Computed values

Ga₂ZnAuSc₄ [R3̄m]
functional: r²SCAN
real relative permittivity (n² − k²) at 633 nm: 0.81
imaginary dielectric function ε_2(633 nm): 19

TbRhGe [Pnma]
functional: r²SCAN
real relative permittivity (n² − k²) at 633 nm: 6.2
imaginary dielectric function ε_2(633 nm): 15

Sn₄Zn₃AgLa₂ [P4̄m2]
functional: r²SCAN
real relative permittivity (n² − k²) at 633 nm: -1.6
imaginary dielectric function ε_2(633 nm): 25

PtZnIn [P-62m]
functional: r²SCAN
real relative permittivity (n² − k²) at 633 nm: -22
imaginary dielectric function ε_2(633 nm): 16

Zn₃PdLa₂ [Pmm2]
functional: r²SCAN
real relative permittivity (n² − k²) at 633 nm: -9.4
imaginary dielectric function ε_2(633 nm): 11

PdSbSe4 [C2/m]
functional: r2SCAN+rVV10
real relative permittivity (n² − k²) at 633 nm: 12
imaginary dielectric function ε_2(633 nm): 16

Ga₆Ag₅Ca₃ [Immm]
functional: r²SCAN
real relative permittivity (n² − k²) at 633 nm: -13
imaginary dielectric function ε_2(633 nm): 19

Ga₈Au₃Y₃ [C2/m]
functional: r²SCAN
real relative permittivity (n² − k²) at 633 nm: -2.8
imaginary dielectric function ε_2(633 nm): 25

Bi₄Au₃CaBa₂ [P4̄m2]
functional: r2SCAN+rVV10
real relative permittivity (n² − k²) at 633 nm: 5.6
imaginary dielectric function ε_2(633 nm): 15

W₃Nb₄ [Cm]
functional: r²SCAN
real relative permittivity (n² − k²) at 633 nm: -3.2
imaginary dielectric function ε_2(633 nm): 24

Rh₂Mg₂SrB [P4/mmm]
functional: r²SCAN
real relative permittivity (n² − k²) at 633 nm: -0.47
imaginary dielectric function ε_2(633 nm): 11

VCrMg₆O₈ [P4/mmm]
functional: r2SCAN+U
real relative permittivity (n² − k²) at 633 nm: 2.7
imaginary dielectric function ε_2(633 nm): 0.17

Pd8As2Te [C2/m]
functional: r²SCAN
real relative permittivity (n² − k²) at 633 nm: -4.5
imaginary dielectric function ε_2(633 nm): 15

Zr3AlB4 [Pmmm]
functional: r²SCAN
real relative permittivity (n² − k²) at 633 nm: 6.8
imaginary dielectric function ε_2(633 nm): 20

FeMn₂ [P6̄2m]
functional: r²SCAN
real relative permittivity (n² − k²) at 633 nm: -3.4
imaginary dielectric function ε_2(633 nm): 24

Sn₂Ag₂Ba [I4/mmm]
functional: r²SCAN
real relative permittivity (n² − k²) at 633 nm: -10
imaginary dielectric function ε_2(633 nm): 11